Computed values

| Formula | Symmetry | Theory | Theoretical band gap [eV] |
|---|---|---|---|
| In₇N₂P₄As | R3m | r2SCAN+D3(BJ)-ATM | 0.00 |